Computed values

- hydroxylated alpha-Al2O3 (0001) surface with 15.3 bridging OH groups per square nanometre, reaction O-H* + TaCl5 → O-TaCl4* + HCl (first ligand exchange), periodic surface cell, 1.37 nm²: r²SCAN+rVV10 (remark: this method missed its lab check on barriers; a lower path may exist; the path ends above the lowest product, and the step's own rise may be far lower) overall barrier height, largest energy difference between any state and a later, higher one, counting desorption 0.94 eV